Task: estimate the PET-OMAD-S (machine-learned potential) result for KSn2PCl6 in P4/mmm.
Answer: lowest ω_opt(Γ) (< 0 if imaginary) -49.02 cm^-1

Task: estimate the SevenNet-l3i5 (machine-learned potential) result for AuCuSn8 in C222.
Answer: lowest ω_opt(Γ) (< 0 if imaginary) 28.54 cm^-1

Q: What does PET-OMAD-S (machine-learned potential) give for Mo2IrCu in Pmm2?
A: The lowest ω_opt(Γ) (< 0 if imaginary) is 91.07 cm^-1.

Task: estimate the LDA result for WO3 in P4/nmm (+1.6% biaxial strain in the (001) plane, other dimensions held).
Answer: lowest ω_opt(Γ) (< 0 if imaginary) -224.6 cm^-1

Task: estimate the GFN1-xTB (tight binding) result for BN in Fmm2 (pressure: 4 GPa).
Answer: lowest ω_opt(Γ) (< 0 if imaginary) 617.7 cm^-1

Q: What does r²SCAN give for cubic perovskite KMgH3 (+1.5% equibiaxial strain in (001))?
A: The lowest ω_opt(Γ) (< 0 if imaginary) is 188.2 cm^-1.

Q: What does GGA-PBEsol give for Al2AsSb in R3m (+2.4% equibiaxial strain in (10-10))?
A: The lowest ω_opt(Γ) (< 0 if imaginary) is 58.69 cm^-1.

Task: estimate the GGA-PBEsol result for cubic SrTiO3 ([001] axis strained uniaxially by +3%).
Answer: lowest ω_opt(Γ) (< 0 if imaginary) -213.4 cm^-1

Q: What does PET-OMat-S (machine-learned potential) give for CaF2-type CoSi2 (pressure: 5 GPa)?
A: The lowest ω_opt(Γ) (< 0 if imaginary) is 331.3 cm^-1.

Task: estimate the PET-OMat-S (machine-learned potential) result for InGaAlSb3 in Imm2 (-2% equibiaxial strain in (100)).
Answer: lowest ω_opt(Γ) (< 0 if imaginary) 42.29 cm^-1

Task: estimate the LDA result for CoNiAl2 in P4/mmm (at 12 GPa).
Answer: lowest ω_opt(Γ) (< 0 if imaginary) 211.1 cm^-1

Task: estimate the PET-OMat-S (machine-learned potential) result for Sb4Ga3BN8 in Pm.
Answer: lowest ω_opt(Γ) (< 0 if imaginary) -343.1 cm^-1

Task: estimate the GGA-PBEsol result for a nanosheet of CuCl.
Answer: lowest ω_opt(Γ) (< 0 if imaginary) 71.45 cm^-1

Q: What does rigid-ion Morse (force field) give for BaCaTi2O6 in P4/mmm (+1.5% equibiaxial strain in (001))?
A: The lowest ω_opt(Γ) (< 0 if imaginary) is 89.12 cm^-1.

Q: What does MACE-MPA-0+D3(BJ) (machine-learned potential) give for TiSiO4 in Cmmm (+2% biaxial strain in the (001) plane, other dimensions held)?
A: The lowest ω_opt(Γ) (< 0 if imaginary) is 163.5 cm^-1.

Task: estimate the MACE-MPA-0 (machine-learned potential) result for PbSnS2 in Pmm2.
Answer: lowest ω_opt(Γ) (< 0 if imaginary) -89.95 cm^-1

Task: estimate the SevenNet-l3i5 (machine-learned potential) result for GaAlSb2 in R3m ([0001] axis strained uniaxially by -2.25%).
Answer: lowest ω_opt(Γ) (< 0 if imaginary) 40.70 cm^-1

Task: estimate the PBE+D3(BJ) result for Al2NP in R3m (+1% uniaxial strain along [11-20]).
Answer: lowest ω_opt(Γ) (< 0 if imaginary) 148.9 cm^-1

When K2SiF6 (Fm-3m) is measured, the refractive index is 1.34 (hieratite, at 589 nm).
Q: What does r²SCAN give for cubic K2SiF6 in Fm-3m?
A: The lowest ω_opt(Γ) (< 0 if imaginary) is 69.01 cm^-1, the average high-frequency dielectric constant is 1.863, the mean long-wavelength refractive index is 1.365 and the Δn (n_e − n_o) is 0.000.

Q: What does GGA-PBEsol give for Mg2AsCl in P3m1 (+2.4% biaxial strain in the (0001) plane)?
A: The lowest ω_opt(Γ) (< 0 if imaginary) is 64.12 cm^-1.

Q: What does rigid-ion Morse (force field) give for hexagonal Gd2O3 in P-3m1 ([1-100] axis strained uniaxially by -1.5%)?
A: The lowest ω_opt(Γ) (< 0 if imaginary) is 87.41 cm^-1.

Task: estimate the GGA-PBEsol result for GeBiSbSe4 in I-4m2.
Answer: lowest ω_opt(Γ) (< 0 if imaginary) -84.23 cm^-1

Q: What does PBE+rVV10L give for 4H-Ge (+2.25% equibiaxial strain in (0001))?
A: The lowest ω_opt(Γ) (< 0 if imaginary) is 43.87 cm^-1.

Task: estimate the GGA-PBEsol result for Y2CdS4 thiospinel (+1% equibiaxial strain in (001)).
Answer: lowest ω_opt(Γ) (< 0 if imaginary) 52.23 cm^-1